First-principles data

DFT (r2SCAN) gives the (0 0 1) surface of Zn5TeSe4 (#119) (half a plane of Zn termination above Se, Zn and Te, from the bulk band edges) an ionization potential of 5.39 eV.
r2SCAN+rVV10 with HSE06 band edges gives the S vacancy (VS) in Ta2Sb2S7 (#44) (4d position, fractional coordinates 0, 0.31, 0.18, optimal growth conditions for forming this defect) (remark: further charges may be stable) a formation energy at the VBM for charge state 0 of 0.08 eV and a formation energy at the VBM for charge state -2 of 1.38 eV.
r2SCAN+rVV10 with HSE06 band edges gives a Ta dopant on a Bi site (TaBi) in BiSbTe3 (#10) (at the chemical potential limit most favorable to the defect) (remark: further charges may be stable) a formation energy at the VBM for charge state +2 of 0.49 eV, a formation energy at the VBM for charge state +1 of 0.86 eV and a formation energy at the VBM for charge state 0 of 1.37 eV.
r2SCAN+U gives the (1 3 1) surface of WScO4 (#65) (O termination above O and ScW) an outward displacement of the outermost O atoms relative to the slab centre of 0.17 Å.
DD-RSH-CAM predicts that a Si dopant on an Al site (SiAl) in AlInN2 (#33) has a trap level Et − Ev (+/0) of 3.15 eV and a trap depth Ec − Et (+/0) of 0.03 eV.
DFT (r2SCAN) gives the (11-20) surface of YbRu3B2 (P6/mmm) (ending in half a plane of Ru over YbRuB2) a γ_surf of 2.23 J/m^2.
r2SCAN with HSE06 band edges predicts that a Pm dopant on a Bi site (Pm_Bi) in tetragonal zircon VBiO4 (#141) (at the chemical potential limit most favorable to the defect) has a defect formation energy at mid-gap of 0.03 eV.
DFT (r2SCAN) predicts that the (1 0 1) surface of Ni2YGe2 (#139) (Y termination above Ni) has a workfunction of 2.56 eV.
DFT (r2SCAN) gives the (0 0 1) surface of TiSmO3Cl (#12) (Cl termination above Sm) (remark: 4f levels left out) a half the trace of the surface stress tensor (tensile positive) of 1.4 N/m.
r2SCAN with HSE06 band edges gives the O self-interstitial (O_i) in WO3 (#60) (at the chemical potential limit most favorable to the defect) (remark: further charges may be stable) a formation energy at the VBM for charge state +2 of -0.54 eV, a formation energy at the VBM for charge state +1 of 1.16 eV, a formation energy at the VBM for charge state 0 of 2.83 eV, a formation energy at the VBM for charge state -1 of 5.59 eV and a formation energy at the VBM for charge state -2 of 7.50 eV.
DFT (r2SCAN) predicts that the (100) surface of AgVOF4 (P21/c) (ending in F (out of VF) over 2 F, V (out of VF) and AgO, from the bulk band edges) has an E_vac − E_CBM of 6.33 eV.
DFT (r2SCAN) gives ZnGeO3 ilmenite a calculated energy gap of 3.19 eV.
r2SCAN+rVV10 with HSE06 band edges gives a F dopant on a S site (FS) in Cd5SeS4 (#160) (under growth conditions most conducive to the defect, on the 3a site at (0, 0, 0.25)) (remark: further charges may be stable) a formation energy at the VBM for charge state +1 of -0.23 eV and a formation energy at the VBM for charge state -1 of 3.08 eV.
r2SCAN+U gives the (1 0 0) surface of CoBa2Ge2O7 (#113) (half a plane of CoO termination above O) a calculated surface electronic gap of 2.31 eV.
r2SCAN with HSE06 band edges gives the Y vacancy (VY) in WY2O6 (#19) (under growth conditions most conducive to the defect, on the 4a site at (0.02, 0.1, 0.47)) a defect formation energy at mid-gap of 2.73 eV.
DFT (r2SCAN) gives the (101) surface of marcasite-type FeSe2 (Pnnm) (ending in Se over Fe, from the bulk band edges) an E_vac − E_CBM of 4.18 eV.
r2SCAN+rVV10 with HSE06 band edges predicts that a N dopant on a Se site (NSe) in AuAgTeSe3 (#11) (reduced coordinates (0.4, 0.25, 0.35), position 2e) has a trap level Et − Ev (0/-) of 0.18 eV and a trap depth Ec − Et (0/-) of 0.05 eV.
HSE06 on a learned potential's paths gives Al interstitial migration in Al5C3N (#186) (ion charge: 3, path: the easiest) a diffusion barrier of 0.77 eV.
hybrid DFT (HSE06) gives an Y dopant on a Zr site (YZr) in m-ZrO2 (remark: shallow levels aren't counted) a most negative thermodynamically stable charge state of -1 e.
r2SCAN+rVV10 predicts that the random-alloy phase of AlAs0.364Sb0.636 (#216) has a formation energy of -0.35 eV per atom.
r2SCAN+rVV10 with HSE06 band edges predicts that a F-on-O antisite defect (FO) in KF·2H2O (#26) (Wyckoff position 2b at (0.5, 0.21, 0.6)) has a trap level Et − Ev (+/-) of 4.36 eV and a trap depth Ec − Et (+/-) of 2.92 eV.
DFT (r2SCAN) gives the (10-10) surface of Ti3AlC2 (P63/mmc) (ending in half a plane of TiAl over TiC) a γ_surf of 2.89 J/m^2.
hybrid DFT (HSE06) gives the (0 0 1) surface of ZnSb2F12 (#2) (F termination above F, F and Sb, from the bulk band edges) an E_vac − E_CBM of 5.85 eV.
DFT (r2SCAN) predicts that the (0 0 1) surface of Ruddlesden-Popper Zn2K3F7 (F termination above K) has an outward displacement of the outermost F atoms relative to the slab centre of -0.01 Å.
r2SCAN with HSE06 band edges gives a N dopant on an O site (NO) in ordered inverse spinel TiMg2O4 (8d site (0.26, 0.48, 0.98)) (remark: further charges may be stable) a trap level Et − Ev (3+/2+) of 1.15 eV, a trap depth Ec − Et (3+/2+) of 4.09 eV, a trap level Et − Ev (2+/0) of 1.73 eV, a trap depth Ec − Et (2+/0) of 3.50 eV, a trap level Et − Ev (0/-) of 2.06 eV and a trap depth Ec − Et (0/-) of 3.17 eV.
r2SCAN+U gives the (1 0 0) surface of SnFeF4 (#2) (half a plane of Fe termination above F, from the bulk band edges) an ionization potential of 5.16 eV.
r2SCAN+U+rVV10 predicts that SnV2Br6 (C2/m) has a formation energy of -1.04 eV per atom.
r2SCAN+rVV10 predicts that the (0 0 1) surface of PtRb2S2 (#71) (Rb termination above PtS2) (remark: The ionisation energy lies outside the usual range, so it may be wrong) has a γ_surf of 0.56 J/m^2.
hybrid DFT (HSE06) predicts that the (001) surface of SrBeF4 (P21/c) (ending in F over F, Sr and BeF, from the bulk band edges) has an ionization potential of 10.40 eV.
r2SCAN with HSE06 band edges predicts that the Cu vacancy (VCu) in AlCuTeSe (#9) (at the chemical potential limit most favorable to the defect) has a formation energy at the VBM for charge state 0 of 0.74 eV and a formation energy at the VBM for charge state -1 of 0.81 eV.
r2SCAN with HSE06 band edges predicts that a Li-on-Zn antisite defect (LiZn) in SnZnLi2Se4 (#7) (at the chemical potential limit most favorable to the defect) has a defect formation energy at mid-gap of 0.09 eV.
DFT (r2SCAN) predicts that the neutral B vacancy (VB) in AlB2-type ScB2 (under boron-rich conditions) has an E_f (unrelaxed) of 4.11 eV and a net moment change of 0.0 μB.